Calculated properties

* YSbTe4 [P4/nmm]: optB86b-vdW, for its lowest face surface energy γ 0.32 J m⁻², work function Φ 4.39 eV
* NiGe2 [Fm-3m]: r2SCAN, for its lowest face surface energy γ 0.80 J m⁻², work function Φ 4.55 eV
* NaCuO2 [C2/m]: r2SCAN+U, for its lowest face surface energy γ 0.34 J m⁻², surface ionization energy 5.87 eV
* CrF2 [P2_1/c]: r2SCAN+U, for its lowest face surface energy γ 0.22 J m⁻², surface ionization energy 5.12 eV